Calculated properties

Crystal & Symmetry & System & Functional & Remark & Result \\
\hline
rutile SnO2 & P42/mnm & Ta on Sn's site next to a vacancy of Sn & HSE06 & Ta_Sn–v_Sn(+2) can rearrange into a lower defect; the host may rearrange around Ta_Sn–v_Sn(+2); a lower state of Ta_Sn–v_Sn(+2) may be missing; Ta_Sn–v_Sn can rearrange into a lower defect; shallow levels aren't counted & highest stable charge state 2 e \\
beta-Si$_3$N$_4$ & - & $\mathrm{P_{Si}}$–$\mathrm{Mg_{Si}}$ center & HSE06 & shallow levels aren't counted & highest stable charge state 1 e; lower limit of the stable charge-state range -3 e \\